Simulation summary

r²SCAN predicts that a (120)-oriented GaBAs2 surface (space group Pna21) has a surface energy of 0.76 J/m2.
r²SCAN predicts that V3AuC2 (space group P-3m1) has a formation energy of -0.51 eV/atom.
r²SCAN gives Li17MnN6 (space group Immm) a formation energy of a 5 nm particle of -0.382 eV per atom.
r²SCAN gives CrCo7As24 (space group R-3) (remark: the magnetic order is undecided) a largest atomic moment of 2.60 μB, a magnetisation of 0.00 T, a size of the spin polarisation at Fermi level of 0.00 % and a lead of parallel spins over the best other order of -1 meV per magnetic atom.
r²SCAN gives Sc3Ti3C4 (space group Cm) a formation energy of -0.73 eV/atom.
r²SCAN predicts that sodium metaphosphate (NaPO3) (space group I41/a) (metal: Na) has a reduction limit against Na of 2.11 V, a capacity for Na of the first step of reduction of 131 mAh/g, an oxidation limit against Na of 4.60 V and a capacity for Na of the first step of oxidation of 263 mAh/g.
r²SCAN gives V6Rh27Cd17Zn12Ge (space group Fmm2) a shear modulus of 42 GPa and a Young's modulus of 113 GPa.
an optimally tuned hybrid (PBE-based) gives Cu3PSe3S (space group Cm) a tuned share of exact exchange at short range of 25.2 % and a spread of the Wannier function that it's tuned on of 3.15 Å².
r²SCAN predicts that CsScTe2 (space group I4/mcm) has a bulk modulus of 16 GPa.
r²SCAN gives the (110) surface of CaMgCd2Te4 (space group I-4) a surface energy of 0.32 J/m2.
a fit to the RPA's screening (on r2SCAN's bands) predicts that Bi2Zn3S6 (space group I-43m) has an inverse range of the screening of 1.20 Å⁻¹.
r²SCAN predicts that HoBeSi (space group P4/nmm) has a mean energy of a set of vacancies of 1.42 eV.
r2SCAN+U predicts that Y11AlW12O48 (space group Cm) (remark: the magnetic order is undecided) has a magnetic moment of 0.17 μB/atom.
r²SCAN predicts that a (10-17)-oriented Li4MgO3 surface (space group R-3m) has a surface energy of 0.95 J/m2.
r2SCAN+U predicts that CsLiNi12Ta2O18 (space group C2/m) has a calculated band gap of 3.21 eV.
r2SCANh gives Cu16AuB15S32 (space group P-4) (remark: the magnetic order is undecided) a magnetic moment of 0.02 μB/atom.